Cu2HgSnTe2S2 in C2 by r2SCAN+rVV10 => volume per atom 25.1 Å^3/atom
ThNb2C3 in Immm by DFT-PBEsol => shear elastic modulus 127 GPa, Young's modulus 321 GPa
K2Sc6Te9 in P-62m by DFT-PBEsol => volume per atom 30.4 Å^3/atom
Mg2InPN4 in I-42m, (102)-oriented surface by r2SCAN+rVV10 => valence band maximum below the vacuum level 4.77 eV